Simulation summary

SnGa14In (space group Amm2, No. 38), Mössbauer hyperfine parameters of 119Sn
functional: r2SCAN meta-GGA
Sn isomer shift δ (vs. CaSnO3 or SnO2): 2.49 mm/s
ΔEQ(Sn): 0.38 mm/s
principal EFG component Vzz at the Sn site: -4.46 ×10²¹ V/m²
(Vxx − Vyy)/Vzz at the Sn site: 0.50

Rh3ZrSc2Si3 (space group Amm2, No. 38)
functional: r2SCAN meta-GGA
average atomic basin volume of scandium from Bader analysis: 10.3 Å^3
average atomic basin volume of zirconium from Bader analysis: 13.4 Å^3
average atomic basin volume of rhodium from Bader analysis: 19.3 Å^3
average atomic basin volume of silicon from Bader analysis: 16.6 Å^3